Crystal & Case & Theory & Size of the largest atomic moment that opposes the main one (in its PAW sphere) [μB] & Size of the largest atomic moment (in its PAW sphere) [μB] \\
\hline
one Br atom on free-standing monolayer h-BN with a single B vacancy & where it lands & RPBE-D3(0) on r2SCAN+rVV10 geometries & 0.53 & 0.53 \\